We ran r2SCAN on Rb4SSe (P4/mmm) (+0.5% biaxial strain in the (001) plane) and found that its strain energy per atom is 0.192 meV/atom and its direction-averaged in-plane stress σip (positive for tension) is 0.149 GPa.